DFT results

RhAl (Pm3̄m), interstitial I atom (Iᵢ), most stable site, I next to 2 Al and 4 Rh, host Al displaced off the lattice sites | DFT-r2SCAN (remark: rough, from a coarse k-mesh) | relaxation volume: 43.4 Å³